- 4H-SiC, complex of As on the Si site and vanadium on the Si site: r2SCAN minimum energy found with respect to the nearest pair for charge +2 and defect–defect distance 4.36 Å -0.14 eV
- baddeleyite (ZrO₂), La_Zr–V_O: r2SCAN minimum energy found with respect to the nearest pair for charge +1 and defect–defect distance 4.91 Å 0.98 eV, minimum energy found with respect to the nearest pair for charge +1 and defect–defect distance 5.02 Å 0.92 eV
- bixbyite In₂O₃ [Ia3̄, #206], Ge_In–Si_In: r2SCAN minimum energy found with respect to the nearest pair for charge +2 and defect–defect distance 5.08 Å 0.55 eV, minimum energy found with respect to the nearest pair for charge +2 and defect–defect distance 5.13 Å 0.45 eV
- wurtzite AlN, C_N–Y_Al: r2SCAN minimum energy found with respect to the nearest pair for charge -1 and defect–defect distance 3.08 Å -0.79 eV, minimum energy found with respect to the nearest pair for charge -1 and defect–defect distance 3.64 Å -0.37 eV, minimum energy found with respect to the nearest pair for charge -1 and defect–defect distance 4.37 Å -0.12 eV
- monoclinic HfO2 [P21/c], C on O's site next to W on Hf's site: r2SCAN (remark: C_O–W_Hf can rearrange into a lower defect) minimum energy found with respect to the nearest pair for charge 0 and defect–defect distance 4.87 Å 3.57 eV, minimum energy found with respect to the nearest pair for charge 0 and defect–defect distance 4.98 Å 3.62 eV
- wurtzite GaN [P6₃mc, #186], F_N–Zn_Ga: r2SCAN minimum energy found with respect to the nearest pair for charge +1 and defect–defect distance 3.23 Å 0.66 eV, minimum energy found with respect to the nearest pair for charge +1 and defect–defect distance 3.73 Å 0.76 eV, minimum energy found with respect to the nearest pair for charge +1 and defect–defect distance 3.74 Å 0.77 eV, minimum energy found with respect to the nearest pair for charge +1 and defect–defect distance 4.54 Å 0.78 eV
- tetragonal rutile SnO₂, In_Sn–Nb_Sn: r2SCAN minimum energy found with respect to the nearest pair for charge 0 and defect–defect distance 4.76 Å 0.40 eV
- theta-Al₂O₃, Mg_Al–Si_Al: r2SCAN minimum energy found with respect to the nearest pair for charge 0 and defect–defect distance 4.31 Å 0.22 eV
- wurtzite ZnO, N_O–Sn_Zn: r2SCAN minimum energy found with respect to the nearest pair for charge +1 and defect–defect distance 3.23 Å 0.41 eV, minimum energy found with respect to the nearest pair for charge +1 and defect–defect distance 3.79 Å 0.93 eV, minimum energy found with respect to the nearest pair for charge +1 and defect–defect distance 4.57 Å 1.03 eV
- zinc-blende GaAs [F-43m], Mg on Ga's site next to Te on As's site: r2SCAN minimum energy found with respect to the nearest pair for charge 0 and defect–defect distance 4.7 Å 0.19 eV
- β-Ga2O3 [C2/m], In on Ga's site next to Si on Ga's site: r2SCAN minimum energy found with respect to the nearest pair for charge +1 and defect–defect distance 4.47 Å 0.07 eV
- InGaZnO₄ (indium gallium zinc oxide) [P2/m, #10], F_O–Sn_Ga, an ordered alloy: r2SCAN minimum energy found with respect to the nearest pair for charge +2 and defect–defect distance 3.79 Å -0.41 eV, minimum energy found with respect to the nearest pair for charge +2 and defect–defect distance 3.92 Å -0.43 eV, minimum energy found with respect to the nearest pair for charge +2 and defect–defect distance 3.94 Å -0.45 eV
- diamond cubic Si [Fd-3m], In on Si's site next to a vacancy of Si: r2SCAN minimum energy found with respect to the nearest pair for charge -1 and defect–defect distance 3.85 Å 1.23 eV, minimum energy found with respect to the nearest pair for charge -1 and defect–defect distance 4.52 Å 1.97 eV, minimum energy found with respect to the nearest pair for charge -1 and defect–defect distance 5.45 Å 1.98 eV
- cubic Sc2O3 [Ia-3], F on O's site next to Si on Sc's site: r2SCAN minimum energy found with respect to the nearest pair for charge +2 and defect–defect distance 4.65 Å 0.57 eV, minimum energy found with respect to the nearest pair for charge +2 and defect–defect distance 4.8 Å 0.38 eV
- α-quartz SiO₂ [P3₂21, #154], As_Si–N_O: r2SCAN minimum energy found with respect to the nearest pair for charge 0 and defect–defect distance 3.53 Å 1.66 eV, minimum energy found with respect to the nearest pair for charge 0 and defect–defect distance 3.62 Å 1.90 eV
- rutile GeO₂ [P4₂/mnm, #136], Ga_Ge–Sb_Ge: r2SCAN minimum energy found with respect to the nearest pair for charge 0 and defect–defect distance 4.41 Å 0.18 eV
- C [Fd-3m], As on C's site next to Mg on C's site: r2SCAN minimum energy found with respect to the nearest pair for charge -1 and defect–defect distance 2.52 Å 0.01 eV, minimum energy found with respect to the nearest pair for charge -1 and defect–defect distance 2.95 Å 0.25 eV, minimum energy found with respect to the nearest pair for charge -1 and defect–defect distance 3.56 Å 0.76 eV
- BN [F4̄3m, #216], S_N–V_B: r2SCAN minimum energy found with respect to the nearest pair for charge -2 and defect–defect distance 2.99 Å 2.19 eV
- rhombohedral LaAlO3 [R-3c], Ca on La's site next to N on O's site: r2SCAN minimum energy found with respect to the nearest pair for charge -2 and defect–defect distance 4.56 Å -0.08 eV, minimum energy found with respect to the nearest pair for charge -2 and defect–defect distance 4.64 Å -0.08 eV, minimum energy found with respect to the nearest pair for charge -2 and defect–defect distance 4.65 Å -0.09 eV, minimum energy found with respect to the nearest pair for charge -2 and defect–defect distance 4.74 Å -0.09 eV
- Ge-I, N_Ge–Si_Ge: r2SCAN minimum energy found with respect to the nearest pair for charge +1 and defect–defect distance 4.01 Å 0.16 eV, minimum energy found with respect to the nearest pair for charge +1 and defect–defect distance 4.71 Å 0.11 eV, minimum energy found with respect to the nearest pair for charge +1 and defect–defect distance 5.68 Å 0.12 eV
- HfZrO₄ (hafnium zirconium oxide) [Pc, #7], F_O–W_Hf, an ordered alloy: r2SCAN minimum energy found with respect to the nearest pair for charge +3 and defect–defect distance 3.55 Å -0.18 eV, minimum energy found with respect to the nearest pair for charge +3 and defect–defect distance 3.74 Å -0.15 eV, minimum energy found with respect to the nearest pair for charge +3 and defect–defect distance 4.45 Å -0.14 eV, minimum energy found with respect to the nearest pair for charge +3 and defect–defect distance 4.74 Å -0.19 eV, minimum energy found with respect to the nearest pair for charge +3 and defect–defect distance 4.77 Å -0.23 eV, minimum energy found with respect to the nearest pair for charge +3 and defect–defect distance 4.81 Å -0.21 eV